Simulation summary

PBEsol run on Tl3Br2I (space group P-6m2, No. 187) finished: unit-cell parameter a = 4.530 Å, lattice parameter c = 12.37 Å, volumetric mass density = 6.799 g/cm3, ⟨d_NN⟩ = 3.303 Å, shortest Tl nearest-neighbour distance = 3.274 Å, longest Tl bond length in the first coordination shell = 3.424 Å
MACE-MPA-0 (machine-learned potential) run on Ni2InSn (space group Fm-3m, No. 225) finished: V/N = 16 Å3/atom
PET-OMat-S (machine-learned potential) run on IrPt3 (space group P4/mmm, No. 123) finished: V/N = 15 Å3/atom
rev-vdW-DF2 run on Sn4Si4C5Ge3 (space group P3m1, No. 156), at a pressure of 6 GPa finished: relative volume change = -6.177 %
RPBE run on PtCo3SiS2 (space group R-3m), at 5 GPa finished: magnetic moment per atom = 0.3 μ_B/atom
SevenNet-0 (machine-learned potential) run on TbTe2 (space group P4/nmm, No. 129), under biaxial strain of +1.5% in the (001) plane finished: V/N = 30 Å3/atom
LDA run on GaB5As6 (space group Pmm2, No. 25), uniaxial strain ε = -2% along [001] finished: V/N = 14 Å3/atom
WC run on TiF3, nanosheet, under an in-plane biaxial strain of -1% finished: DOS within ~0.2 eV of E_F = 0.997 states/eV per atom, spin polarisation of the electronic states near the Fermi level = 100 %, maximum atom-resolved spin moment = 0.716 μB
PBE run on nickeline (NiAs) (space group P63/mmc), -1.6% biaxial strain in the (0001) plane finished: computed bandgap energy = 0.0 eV [experimental value: unstrained NiAs (niccolite, P63/mmc): band gap 0 eV (metallic, no gap)]
PBE run on Ca2TiMnO6 (space group P4/mmm) (remark: not the ground state) finished: heat of formation = -2.7 eV per atom
PBE run on Cs2PbTe3 (space group Cmcm) (remark: doubtful: it includes the strain energy of another functional's geometry) finished: heat of formation = -0.8 eV per atom
LDA run on Bi2SbSe3 (space group P3m1, No. 156) finished: G_Hill = 27.07 GPa, aggregate Young's modulus Y (VRH) = 68.25 GPa, elastic constant C11 = 95.13 GPa, elastic constant C12 = 30.57 GPa, elastic constant C13 = 32.88 GPa, elastic constant C33 = 56.78 GPa
r²SCAN run on 1T-PtTe2 finished: DOS within ~0.2 eV of E_F = 0.401 states/eV per atom
PW91 run on Ga2AlSb3 (space group I-4m2, No. 119) finished: bulk modulus B_0 = 46 GPa
PET-OMAD-S (machine-learned potential) run on Sn2GeP4 (space group P21/m, No. 11) finished: lowest optical phonon frequency at Γ (imaginary shown as negative) = -105.9 1/cm
PBE run on In3AlN4 (space group P3m1, No. 156) finished: computed bandgap energy = 0.2 eV